Computed values

## Ru (P63/mmc), C-Cl pair (interstitial C and Cl off-centre on a vacant Ru site), 96-site supercell
r2SCAN meta-GGA results
C-Cl distance (in the most stable configuration found): 2.46 Å